With PBEsol, we obtain for Rh35Al65 with an amorphous structure (formed by rapid cooling of the melt) (remark: a learned potential made the glass) a typical spacing between each rhodium atom and the closest other rhodium atom of 2.92 Å, a typical distance from Rh to its nearest Al neighbor of 2.45 Å and a typical spacing between each aluminum atom and the closest other aluminum atom of 2.66 Å.